DFT results

| crystal | symmetry | functional | shear modulus μ [GPa] | Young modulus [GPa] |
|---|---|---|---|---|
| MnFe$_2$Sb$_2$(PO$_4$)$_5$(SO$_4$) | P1, no. 1 | r2SCAN+U | 40 | 100 |
| TaNi12In2Te2 | I4mm | r²SCAN | 67 | 176 |
| YTa$_4$C$_5$ | I4/m, no. 87 | r²SCAN | 205 | 498 |
| Ca$_2$Y$_2$Se$_5$ | P$\bar{3}$m1, no. 164 | r2SCAN+rVV10 | 20 | 52 |
| Zr$_3$Os$_3$GeP$_2$ | P$\bar{6}$2m, no. 189 | r²SCAN | 114 | 294 |
| K4AgBiTe | R3m | r2SCAN+rVV10 | 6 | 15 |
| ZnPt2Ru3O12 | Cmm2 | r²SCAN | 87 | 232 |
| Sc$_2$Se$_3$ | Fddd, no. 70 | r2SCAN+rVV10 | 37 | 90 |